At the DFT (r2SCAN) level, a (001) slab of Au₄Sc [I4/m, No. 87] (4.0-Å-thick slab) shows a mean nearest-neighbor separation of 2.787 Å, a z_max − z_min of the slab's atomic positions of 2.078 Å and a minimum interatomic distance of 2.787 Å.
At the vdW-DF3-opt2 level, a (100) slab of BaBr₃Rb [Pmmn, No. 59] (7.3-Å-thick slab) (remark: doubtful: it includes the strain energy of another functional's geometry) shows a surface energy γ of 0.3 J m-2.